DFT results

Compound	Case	Theory	Remark	Result
initially bare α-Al2O3(0001), then modified (added HCl: 0.7 per nm²)	recoil ejection of Cl from the surface, kick along the outward normal to the Cl atom, which has 1 Cl-Al bond to the surface and is outermost, 1.37 nm² cell at 0 K	r2SCAN molecular dynamics	not checked against measurements; it probably comes clear as an ion, and the cost of making it neutral is counted	estimated outward translational energy of the desorbed Cl atom after a recoil of 6.718 eV 0.15 eV
rearranged form of bare β-Ga2O3(010), then modified (O replaced by 2 Cl: 2.9 per nm²)	recoil ejection of Cl from the surface, kick along the outward normal to the Cl atom, which has 1 Cl-Ga bond to the surface and is outermost, 1.37 nm² cell at 0 K	r2SCAN molecular dynamics	not checked against measurements	estimated outward translational energy of the desorbed Cl atom after a recoil of 5.041 eV 0.11 eV; estimated outward translational energy of the desorbed Cl atom after a recoil of 5.978 eV 1.31 eV